Calculated properties

tetragonal C2 Ge3 (I-4m2) by vdW-DF-C09 → DOS near EF (about ±0.2 eV) 0.261 states/eV per atom
open-framework elemental silicon (Si24) (Cmcm), shear strain of +2.25% between the [010] and [100] directions by Stillinger-Weber (force field) → E_strain 1.314 meV/atom, shearing stress (τ) 0.840 GPa
Cu3P2O8 (P-1) by PBEsol (remark: not the ground state; doubtful: two programs disagree under PBEsol) → total magnetic moment per atom 0.21 μ_B/atom
SnPtS4 (P-3m1) by rev-vdW-DF2 → calculated band gap 0.23 eV